{"compound": "BaPdGe₃", "space_group": "I4mm, No. 107", "system": "(100) slab, 6.8 Å thick film", "method": "DFT (r2SCAN)", "E_vac − E_F [eV]": 3.6}
{"compound": "Mg₂SeBr₂", "space_group": "C2/m, No. 12", "method": "PET-OMAD-S+D3(BJ) (machine-learned potential)", "Hill-averaged shear modulus G_H [GPa]": 19.63, "Young's modulus (Voigt–Reuss–Hill average) [GPa]": 49.36, "Poisson's ratio ν_H in the Hill approximation": 0.257}
{"compound": "GaAlNSb", "space_group": "Cc, No. 9", "method": "RS-DDH", "calculated widest gap in the density of states around E_F [eV]": 0.860, "calculated energy separation between the highest filled and lowest empty states [eV]": 0.860}
{"compound": "Hf₄ZrTi₃O₄", "space_group": "Cm, No. 8", "method": "vdW-DF3-opt2", "density of states N(E) averaged over approximately E_F ± 0.4 eV [states/eV per atom]": 0.356}